Calculated properties

1. CsNaCaI₃Br (Pnma): mBJ calculated excess of the least direct gap over the band gap in mBJ 0.00 eV
2. LiSi2As3 (Cmc21): DFT (LDA) volume 21 Å³/atom
3. La2W2O9 (P-1): DFT-HSE06 energy of formation -2.8 eV/atom; vs experimental value: formation enthalpy -2.955 eV/atom
4. Ac₂O₃ (actinium(III) oxide) (P3̄m1), (0001)-oriented surface: DFT-r2SCAN surface energy 0.8 J/m2